Formula & Symmetry & Functional & Average volume per atom [Å3/atom] \\
\hline
YCo6 & Pnnm & DFT-r2SCAN & 13 \\